Within TASK, zinc on the silicon site near the interface of a-SiO2 on a-InGaZnO4 (5.7 Å into the amorphous SiO2 from interface 2, at a site bonded to 4 O) (remark: one site in one model; shallow levels aren't counted; includes a wider rearrangement of the stack) is found to have a lowest-formation-energy charge state with the Fermi level at the valence band edge of amorphous InGaZnO4 of 0.00 e and a defect charge state with the Fermi level at the conduction band edge of amorphous InGaZnO4 of -2 e.